First-principles data

K2BaMnBr6 (P-3m1) was studied in SCAN+rVV10, where its effective mass of electrons equals 1.07 m0.